DFT results

We ran LDA on orthorhombic As2 In5 P1 Sb2 (100) (Imm2, orthorhombic) (6.6 Å film) and found that its theoretical band gap is 0.38 eV.
When MgGa2HfO6 (R3) is calculated with r²SCAN, the theoretical band gap is 4.38 eV.